Simulation summary

WC run on rhombohedral intermetallic VHg [R-3m] (remark: not the ground state) finished: density of states within about 0.2 eV of the Fermi energy = 1.423 states/eV per atom, Fermi velocity averaged over the Fermi surface = 2.682 10⁵ m/s, maximum spin magnetic moment on a single atom = 0.000 μ_B
PET-OMat-S (machine-learned potential) run on Hf3C2N [P-3m1] finished: softest optical mode frequency at q = 0 (negative if unstable) = 97.11 cm-1
r2SCAN run on tetragonal ordered Hf0.5Zr0.5IrCoCd [P-4m2], at the lattice parameters of HfZrIr2Co2In2 finished: bulk elastic modulus = 161 GPa
r2SCAN+rVV10 run on MoSn4S8Se2 [P3m1] finished: formation energy per atom = -0.53 eV/atom
r2SCAN run on monoclinic ordered Co2AlSi1.5Ge0.5 [Cm] finished: calculated band-gap energy = 0.00 eV
r2SCAN run on orthorhombic ordered Cd0.4Mg0.6S0.6Se0.4 [Imm2], -1.6% (010) biaxial strain finished: distance from Cd to its farthest first-shell neighbor = 2.625 Å, strain component in the direction normal to (010) = 1.592 %
r2SCAN run on trigonal PbZn5S4Se2 [P3m1] finished: formation energy per atom = -0.82 eV/atom
PET-OMat-S (machine-learned potential) run on monoclinic In5GaP4Sb2 [Cm], +1.6% (001) biaxial strain finished: strain energy per atom = 3.946 meV atom⁻¹, mean in-plane stress (negative in compression) = 1.347 GPa
LDA run on tetragonal intermetallic Nb5Pd2 [I4/mmm] finished: density of states within about 0.2 eV of the Fermi energy = 0.918 states/eV per atom
MACE-MPA-0 (machine-learned potential) run on cubic strontium tin sulfide (SrSnS3) [Pm-3m] finished: shear modulus (VRH average) = 24.92 GPa, modulus of elasticity (Hill average) = 65.67 GPa, single-crystal elastic constant C11 = 113.8 GPa, single-crystal elastic constant C12 = 33.12 GPa, single-crystal elastic constant C44 = 17.86 GPa, Poisson's ratio (Voigt–Reuss–Hill average) = 0.318
PBEsol run on monoclinic intermetallic Cr2Fe3Ni4 [C2/m] (remark: doubtful) finished: density of states within about 0.2 eV of the Fermi energy = 1.028 states/eV per atom, spin polarization near E_F = -29.41 %, maximum spin magnetic moment on a single atom = 2.184 μ_B
r2SCAN run on trigonal GeIrF6 [P-3] finished: density ρ = 6.045 g/cm3, nearest-neighbor distance averaged over all atoms = 1.950 Å, a = 5.051 Å, lattice constant c = 14.13 Å